First-principles data

Formula, Space group, Case, Functional, Result
tetragonal PbTiO₃, -, "+3% uniaxial strain along [001], other dimensions held", PBEsol, mean distance to the nearest neighbour 1.987 Å; shortest distance from O to its first shell of neighbours 1.750 Å; longest distance from O to its first shell of neighbours 1.977 Å
monoclinic Sn₂BiSb₃Te₈, Cm, "+1.5% biaxial strain in the (100) plane, other dimensions held", rev-vdW-DF2, mean distance to the nearest neighbour 3.100 Å; shortest distance from Te to its first shell of neighbours 3.014 Å; longest distance from Te to its first shell of neighbours 3.279 Å
V2SiN2S2, P-6m2, "-2.4% biaxial strain in the (0001) plane, other dimensions held", PBE, mean distance to the nearest neighbour 2.049 Å; shortest distance from N to its first shell of neighbours 1.702 Å; longest distance from N to its first shell of neighbours 2.134 Å
CoTi, Pm-3m, on the lattice of CoGa, PBE, mean distance to the nearest neighbour 2.497 Å; mean distance from the Ti site to its 8 nearest neighbours 2.497 Å